Simulation summary

| crystal | symmetry | case | theory | remark | result |
|---|---|---|---|---|---|
| ScF3 | Pm-3m | uniaxially strained by -1% along [110] | GGA-PBEsol | - | E_strain 0.408 meV atom⁻¹; uniaxial tensile stress (negative in compression) -0.631 GPa |
| FeNi5 | Pmmm | +3.38% shear deformation between [001] and [010] | EAM (force field) | - | E_strain 4.678 meV atom⁻¹; shear component of the stress tensor 4.016 GPa |
| YScAu2Cd2 | P4/mmm | biaxially strained by +3% in the (110) plane, cell otherwise fixed | SevenNet-0 (machine-learned potential) | - | E_strain 20.07 meV atom⁻¹; average in-plane stress (tensile positive) 4.521 GPa |
| Mg4IrPtAl2 | P-6m2 | +1% biaxial strain parallel to (0001) | PET-OMAD-S (machine-learned potential) | - | E_strain 2.415 meV atom⁻¹; average in-plane stress (tensile positive) 2.188 GPa |
| Au6CuAl2 | C2/m | +1.2% biaxial strain parallel to (001) | MACE-MPA-0 (machine-learned potential) | - | E_strain 1.319 meV atom⁻¹; average in-plane stress (tensile positive) 1.049 GPa |
| thiourea (CH4N2S) | Pnma | uniaxially strained by -1.2% along [001] | r2SCAN+D3(BJ) | - | E_strain 0.112 meV atom⁻¹; uniaxial tensile stress (negative in compression) -0.261 GPa |
| Ta3W13 | Amm2 | +1% uniaxial strain along [010] | PET-MAD-S 1.6 (machine-learned potential) | - | E_strain 1.510 meV atom⁻¹; uniaxial tensile stress (negative in compression) 2.900 GPa |
| Mg2SnCdSe4 | C2/m | -0.75% biaxial strain parallel to (010) | r²SCAN | - | E_strain 1.025 meV atom⁻¹; average in-plane stress (tensile positive) -0.894 GPa |
| Sr4Li3AgTe4F4 | I-42m | uniaxially strained by -1% along [110] | r²SCAN | - | E_strain 0.611 meV atom⁻¹; uniaxial tensile stress (negative in compression) -0.782 GPa |
| AsTe | Fm-3m | +0.5% uniaxial strain along [001] | MACE-MPA-0 (machine-learned potential) | - | E_strain 0.271 meV atom⁻¹; uniaxial tensile stress (negative in compression) 0.668 GPa |
| ordered Cd0.5Zn0.5Te | R3m | -3% biaxial strain parallel to (0001) | bond-order (force field) | - | E_strain 12.01 meV atom⁻¹; average in-plane stress (tensile positive) -2.246 GPa |
| AlNbO4 | P21212 | biaxially strained by +1% in the (100) plane, cell otherwise fixed | vdW-DF-cx | - | E_strain 3.151 meV atom⁻¹; average in-plane stress (tensile positive) 4.777 GPa |
| Cd5ZnSSe5 | P3m1 | -3% biaxial strain in the (0001) plane, other dimensions held | SevenNet-0 (machine-learned potential) | - | E_strain 16.72 meV atom⁻¹; average in-plane stress (tensile positive) -3.292 GPa |
| TaRuCo2 | I4/mmm | +0.8% biaxial strain parallel to (001) | PET-OMat-S (machine-learned potential) | - | E_strain 2.009 meV atom⁻¹; average in-plane stress (tensile positive) 3.038 GPa |
| NpH2 | Fm-3m | +1.6% biaxial strain in the (001) plane | MACE-MPA-0 (machine-learned potential) | not the ground state | E_strain 0.877 meV atom⁻¹; average in-plane stress (tensile positive) 0.772 GPa |
| Ta2Ru5Co | P4/mmm | +3% biaxial strain in the (100) plane, other dimensions held | PET-OMat-S (machine-learned potential) | - | E_strain 42.12 meV atom⁻¹; average in-plane stress (tensile positive) 14.44 GPa |